Calculated properties

3C-SiC in F-43m, interstitial Mn, charge +1; DFT (r2SCAN); Mn–Si interatomic distance (4 closest Si neighbours) 2.07 Å; harmonic manganese–silicon stretch constant for the 4 closest silicon atoms 15.8 eV/Å²; Mn–C interatomic distance (6 closest C neighbours) 2.18 Å; harmonic manganese–carbon stretch constant for the 6 closest carbon atoms 5.6 eV/Å²
the aqueous conversion of [Sc(C6H5O7)(OH)(H2O)3]⁻ (capped trigonal prismatic, singlet, ligand bound by 1 alcohol OH and 2 carboxyl O, protonated at coordinated alcohol O) to [Sc(C6H5O7)(OH)(H2O)3]⁻ (capped octahedral, singlet, ligand bound by 1 alcohol OH and 2 carboxyl O, protonated at coordinated alcohol O), ligand, in any protonation state: citrate; ωB97M-V/SMD//B3LYP-D4 with 12 explicit outer waters and a learned potential's vibrations (remark: not checked against measurements; unsure by about 10 kJ/mol); standard Gibbs energy difference (products − reactants) at 25 °C 5.0 kJ mol⁻¹
rearranged form of amorphous InGaZnO4 with OH, then modified (OH replaced by F: 3.4 per nm²), recoil ejection of InF from the surface, kick along the outward normal to the group InF as a whole, which has 4 In-O and 1 In-F bonds to the surface and whose In lies 1.99 Å below the highest atom, 1.16 nm² cell at 0 K; r²SCAN molecular dynamics (remark: not checked against measurements; a learned potential made the glass); estimated outward kinetic energy of the ejected InF2(OH) after a recoil of 9.452 eV 0.51 eV; estimated outward kinetic energy of the ejected InF2(OH) after a recoil of 10.33 eV 1.23 eV; estimated outward kinetic energy of the ejected InF2(OH) after a recoil of 11.77 eV 2.40 eV
fluorinated hexagonal (wurtzite) ZnO(10-10) with a surface F density of 11.9 nm⁻², C atom (bonded to 3 H and Si; one of 3 alike) of intact adsorbed SiMe3(NMe2), at a coverage of 0.75/nm²; r²SCAN ΔSCF on r²SCAN+rVV10 geometries (remark: not checked against measurements; the surface is metastable, as it has a lower form; a bond of the surface opens); C 1s core-level shift relative to C bonded to 3 H and one Si in gas-phase SiMe3(NMe2) 1.01 eV; initial-state C 1s binding-energy shift vs. C bound to 3 H and Si in gas-phase (dimethylamino)trimethylsilane (DMATMS) 1.82 eV; final-state component of the C 1s CLS vs C bonded to 3 H and Si in Me3SiNMe2(g) -0.81 eV
clean Cu(110) surface, O atom (in CO; bonded to C) of the adsorbed product of the step CoCp(CO)2 → Co(C5H5)(CO)* + CO*, at a coverage of 0.93/nm²; r²SCAN on r²SCAN+rVV10 geometries (remark: the product may have lower forms); Bader atomic charge q(O) in the electronic ground state -1.13 e; Bader atomic charge q(O) in the core-hole final state, hole charge counted -0.73 e; screening electrons gained by the adsorbate with the core hole (Bader count, which overstates charge transfer) 1.05
otherwise H-passivated Si(001)-(2×1) surface, band of the Si-H stretch of SiH3 bonded to C (2 modes per cell) at the reacting site after the step Si2H6(g) → SiH3* + SiH3* (at the two atoms of one dimer (bare Si and bare C)), supercell cross-section 2.4 nm²; rev-vdW-DF2 (remark: the product may have lower forms); average length of the bonds undergoing the stretching vibration 1.498 Å
layered hexagonal (held flat) AlN with O on 6.25% of anion sites and compensating vacancies on 2.08% of cation sites, clamped to the wurtzite phase's (0001) plane at +3% biaxial strain, Al47N45O3 cell; r²SCAN+rVV10; Al effective coordination number 4.2; average bond length of Al 1.892 Å; N effective coordination number 4.2; average bond length of N 1.894 Å; O effective coordination number 3.0; average bond length of O 1.849 Å
HfO2/SiO2 on Si(001), O atom (bonded to 3 Hf at 2.04 to 2.18 Å; 2.2 Å from the defect's centre; 2.9 Å into the amorphous HfO2 from the SiO2/HfO2 interface nearest the channel's upper face) at an O vacancy (charge +2; 1.1 Å into the amorphous HfO2 from the SiO2/HfO2 interface nearest the channel's upper face) in a stack; PBEsol ΔSCF on HSE06 geometries (remark: atoms' shifts narrowly missed their lab check; one small model of the interface; includes a wider rearrangement of the stack; a final state kept from drawing electrons into an empty level; without the defect, a final state kept from drawing electrons into an empty level); ΔBE (O 1s, same atom, with defect minus without) 0.67 eV; initial-state part of the defect-induced O 1s BE shift (same atom, with vs. without the defect) 0.65 eV; core-hole screening contribution to the O 1s shift with respect to the same atom in the absence of the defect 0.02 eV
amorphous phase of MgSiO3, reaction Mg-O + H2 → Mg-H + H-O of one molecule with one Mg-O bond, at one representative 1.99 Å Mg–O bond, attacked Mg coordinated by 5 O, leaving O by 1 Si and 2 Mg at 121° and 145° to that bond; transition-state theory on r²SCAN+rVV10 (remark: not checked against measurements; a learned potential made the glass; other bonds change too; may be several orders of magnitude too high; the search is unsure in glasses with a metal; the attacked bond doesn't fully break; a higher saddle may lie on the way; no tunnelling or back reaction); decadic logarithm of the rate coefficient in s⁻¹ for a molecule in the site neighbouring the bond at 25 °C -17.8; base-10 logarithm of the per-bond reaction rate in s⁻¹ under equilibrium with the gas phase (p = 1 bar, T = 25 °C) -29.0
Al4Sb3As in P-43m, point defect Bi_Sb, chemically ordered alloy, elemental reservoirs (Δμi = 0 for all species); rev-vdW-DF2 with HSE06 band edges (remark: not checked against measurements); formation energy (EF = Eg/2) 0.56 eV; stable charge state q at midgap EF 0.00 e
the reaction Si3H8* → SiH3SiHSiH3* + H* on Si-terminated TiSi(210) (axes b < c < a); harmonic transition-state theory on r²SCAN+rVV10//rev-vdW-DF2 (remark: the same calculation in rev-vdW-DF2 missed its lab check on barriers; an adsorbate has partly split; it probably has a faster way to split); 300 °C reverse rate constant per site at unit coverages, log10(k/s⁻¹) 4.6
amorphous mixed oxide of indium, gallium and zinc in the atomic proportions 2:3:1, O atom (neighbours Ga at 2.02 Å (which has 5 O), In at 2.11 Å (4 O), In at 2.14 Å (5 O); 2.54 Å from the defect) at an O vacancy (charge 0; the missing O was bonded to 2 In and 2 Ga; nearest metals Ga at 1.6 Å, In at 2.0 Å, In at 2.2 Å, Ga at 2.2 Å and Zn at 3.5 Å); LAK with a full core hole on r²SCAN geometries (remark: such values missed their lab check; a learned potential made the glass); O K-edge onset energy relative to that of the same atom in the defect-free cell -0.23 eV; E_centroid(with defect) − E_centroid(without defect) for the same atom's O K-edge absorption -0.02 eV
lithium interstitial near the heterointerface of an amorphous Al2O3 film on amorphous InGa3Zn2O8, 0.6 Å into the amorphous Al2O3 from interface 2, bonded to 1 Al + 5 O at charge +1; TASK (remark: one site in one model; shallow levels aren't counted); Fermi-level-independent charge state in the band gap of amorphous InGa3Zn2O8 1 e
aqueous conversion of [Co(C3H4N2)2(OH)(H2O)2]⁺ (trigonal bipyramidal, quartet, ligand bound by 2 ring N, protonated at ring N ×2) to [Co(C3H4N2)2(OH)(H2O)]⁺ (tetrahedral, quartet, ligand bound by 2 ring N, protonated at ring N ×2), balanced by liquid water; ligand, in any protonation state: imidazole; LC-ωPBE-D3(BJ)/SMD//B3LYP-D4 with no outer waters (remark: not checked against measurements); standard Gibbs energy difference (products − reactants) at 25 °C -14.3 kJ mol⁻¹
intermediate in the aqueous cleavage of the Sc-O bond of Sc(OH)2(H2O)-OSi(OH)3 (a cluster model of a silicate of Sc) by HF, 3 further explicit waters, etchant at 1 mol/L, a path on which the metal first binds the new group; at this point: with the bond whole and a new group other than water on the metal; B3LYP-D4/C-PCM; length of the Sc–O bond to the leaving group 2.000 Å; length of the new Sc-F bond 1.944 Å; angle between the newly bound group and the leaving group at the reaction center 101 °
Ru2Al3 in I4/mmm, interstitial Br, under 1 bar of Br2, if no compound forms; PBEsol on rescaled r²SCAN geometries (remark: not checked against measurements; the small cell strains the interstitial, raising its energy); log₁₀ solubility of Br (Br/host atomic ratio) at 100 °C -82.9; log₁₀ solubility of Br (Br/host atomic ratio) at 400 °C -48.5; log₁₀ solubility of Br (Br/host atomic ratio) at 800 °C -32.4
surface reaction CH3CHCH2_ads → CH3CHCH_ads + H_ads on single-crystal Ir(100); optB88-vdW//rev-vdW-DF2 (remark: the same calculation in rev-vdW-DF2 missed its lab check); barrier height from the adsorbed reactant to the transition state 0.43 eV; transition-state energy referenced to the vapour-phase reactant -1.21 eV
α-quartz SiO2 in P3221, C on O's site next to a vacancy of O, net spin 1 μB at charge +1 and 2 μB at charge 0; DD-r²SCAN (remark: the spin is unsure; a lower electronic state was found; the carrier changes its orbital on the way; from an extrapolated curve; such barriers missed their lab check, and real ones can be far lower); classical electron capture barrier at charge +1 from the configuration coordinate diagram 0.34 eV; classical hole-capture energy barrier from the crossing of the configuration-coordinate curves, initial charge 0 1.72 eV
O3 adsorbed on Ru(0001) precovered with trimethylenemethane at 2.9 per nm², 1.02 nm² cell, tmm: trimethylenemethane; rev-vdW-DF2 (remark: the program warned about an electronic state; includes a transfer of charge that depends on the cell, and is probably overstated; an adsorbed state may be short-lived; only a state on top of the layer, and a chemisorbed one may have been missed; it may split as it lands); net atoms-in-molecules (AIM) charge of the adsorbate -0.55 e; work function change upon adsorption, ΔΦ 1.06 eV; highest harmonic vibrational frequency of the adsorbate 1016 cm-1
Ga on Ta's site in amorphous Ta39Al14N47, mean over sites; RPBE on r²SCAN geometries (remark: not checked against measurements; a learned potential made the glass; some hops don't start from their lowest state; sites were chosen for an easy hop of the host's atom); attractive interaction energy with a neighbouring Ta vacancy (negative if repulsive) -0.11 eV; jump barrier into an adjacent tantalum vacancy 0.14 eV; Ea(vacancy hop) − Ea(Ta self-hop), from barrier difference minus vacancy binding -1.39 eV
periclase (MgO), Ga_Mg-Ti_Mg, charge state 0, total spin 1/2, approximate point group C2v; r²SCAN on HSE06 geometries (remark: this charge is never the stable one); total spin population on the Ga atoms -0.05 electrons; total spin population on the Mg atoms 0.02 electrons; total spin population on the O atoms 0.06 electrons; total spin population on the Ti atoms 0.97 electrons
O_i near the SiO2/Si(001) interface in model 3, depth 0.1 Å in Si (interface 1), bonded to 2 Si in charge state 0 and to 2 Si in charge state -2; hybrid DFT (HSE06) (remark: one site in one model; a metastable level; its rebonding leaves an atom further out short of a bond; this method missed its lab check); -1/-2 CTL with respect to the VBM of Si 1.08 eV; thermodynamic transition level (-1/-2), energy below the conduction band minimum of Si 0.05 eV; ε(-1/-2) − E_VBM, a-SiO2 4.50 eV; trap level (-1/-2) below EC of a-SiO2 2.97 eV
wurtzite polymorph of AlN with P substituting for 8.33 of every 100 anions, lowest unconstrained ferroelectric switching pathway identified for 48 f.u., Al48P4N44 supercell, zero external stress; DFT (PBEsol) (remark: not checked against measurements); barrier height for polarization switching 83.8 meV per formula unit
clean Ge(100)-p(2×2) surface with asymmetric dimers, surface Ge atom (bonded to 3 Ge, and to Ti of the adsorbate; 0.4 Å below the adsorbate-free surface's top heavy atom) beside the adsorbed product of the step TiCl4 → TiCl3* + Cl*, at a coverage of 0.78/nm²; r²SCAN+rVV10 (remark: the product may have lower forms); minimum bond distance r_min(Ge–Ge) 2.46 Å; longest Ge–Ge bond 2.53 Å; substrate–adsorbate bond distance d(Ge–Ti) 2.50 Å